r2SCAN run on Fe3 Mn1 S6 Y2 [C2/m] finished: magnetic moment = 0.0 μB/atom
r2SCAN+rVV10 run on barium hexachloroplatinate [P63/m] finished: magnetic moment = 0.0 μB/atom
r2SCAN+rVV10 run on Cl5 N3 Rb1 Re1 [Immm] finished: magnetic moment = 0.0 μB/atom
PBE run on Ir1 U1 Y4 [P4/mcc] finished: magnetic moment = 0.0 μB/atom
r2SCAN run on silver orthovanadate [P1] finished: magnetic moment = 0.0 μB/atom
r2SCAN+D4 run on C8 N4 S8 [P-1] finished: magnetic moment = 0.0 μB/atom
r2SCAN run on LuNiSi2 [Immm] finished: magnetic moment = 0.0 μB/atom
r2SCAN run on KGdAg4 [F-43m] finished: magnetic moment = 0.0 μB/atom
r2SCAN run on Au2 Na9 Sb4 [R-3m] finished: magnetic moment = 0.0 μB/atom
r2SCAN+D4 run on I2 Pt2 Te1 [I-4m2] finished: magnetic moment = 0.0 μB/atom
r2SCAN run on N2 Se1 Zr2 [P63/mmc] finished: magnetic moment = 0.0 μB/atom
r2SCAN+U run on Ni2Al2O5 [Pmma] finished: magnetic moment = 0.0 μB/atom
r2SCAN run on Th2Co2Al [C2/c] finished: magnetic moment = 0.0 μB/atom
r2SCAN run on HgMn7O12 [Im-3] finished: magnetic moment = 1.4 μB/atom
r2SCAN+rVV10 run on Cs1 I7 Nb2 [Fdd2] finished: magnetic moment = 0.0 μB/atom
r2SCAN run on Cu1 F6 Fe1 K1 [Cc] finished: magnetic moment = 0.0 μB/atom
r2SCAN run on Al1 H5 K2 Na1 [Amm2] finished: magnetic moment = 0.0 μB/atom
r2SCAN+rVV10 run on Br1 I1 N2 Sr4 [R-3m] finished: magnetic moment = 0.0 μB/atom
r2SCAN+rVV10 run on Rb1 Sb1 Te2 [C2/c] finished: magnetic moment = 0.0 μB/atom
r2SCAN run on Rh2CuSi [Fm-3m] finished: magnetic moment = 0.0 μB/atom
r2SCAN+rVV10 run on Ca1 Cd2 Sb2 [P-3m1] finished: magnetic moment = 0.0 μB/atom
r2SCAN+rVV10 run on rubidium hexafluororuthenate(V) [R-3] finished: magnetic moment = 0.0 μB/atom
PBE run on Al2 Rh1 [Fm-3m] finished: magnetic moment = 0.0 μB/atom
PBE run on double perovskite Ba2CaIrO6 finished: magnetic moment = 0.0 μB/atom